Calculated properties

Fe₂OsP₈Ru [C2/m], +2% uniaxial strain along [001], other dimensions held by HSE06 => calculated direct gap Eg,dir 1.531 eV, E_strain 8.349 meV atom⁻¹, uniaxial stress (tension positive) 9.734 GPa
Na₆OTe₂ [Fm3̄m] by DD-RSH-CAM => calculated direct gap Eg,dir 1.958 eV
CsSnGaF6 [P1], -1.2% uniaxial strain along [001] by CAM-B3LYP (remark: doubtful: this method may have relaxed the cell to another structure than the given one) => calculated direct gap Eg,dir 9.145 eV
magnesium tetraphosphide (MgP₄) [P2₁/c] by HSE06 => calculated direct gap Eg,dir 1.356 eV
CdSn4Se5 [I4/m] by vdW-DF => calculated direct gap Eg,dir 0.703 eV
InN₄Sc₃ [C2/m] by r2SCAN+rVV10 => calculated direct gap Eg,dir 1.753 eV
RbNaZnS2 [C2/c] by DD-RSH-CAM => calculated direct gap Eg,dir 4.527 eV
AlBN₂ [P4̄m2], at 6 GPa by TASK => calculated direct gap Eg,dir 4.286 eV
BaISe [Immm] by PBEsol+D3(BJ) => calculated direct gap Eg,dir 1.974 eV
2H-gallium(II) sulfide by HSE06+D3(BJ) => calculated direct gap Eg,dir 2.767 eV [observed: smallest direct gap = 3.05 eV (hexagonal)]
LaAgOS [Cmme] by HSE06 => calculated direct gap Eg,dir 2.814 eV
AlSiTe [R3̄m] by HSE06 => calculated direct gap Eg,dir 1.927 eV
BaMoS₄ [I4₁/a] by HSE06@PBE => calculated direct gap Eg,dir 2.114 eV
Al₂GaP₃ [R3] by HSE06 => calculated direct gap Eg,dir 2.687 eV
C₈Hf₃Si₅ [P3m1], on the lattice of Ti3Si5C8 by HSE06 => calculated direct gap Eg,dir 1.206 eV
strontium metaborate (SrB₂O₄) [Cccm], on the lattice of CaB2O4 by HSE06 => calculated direct gap Eg,dir 7.566 eV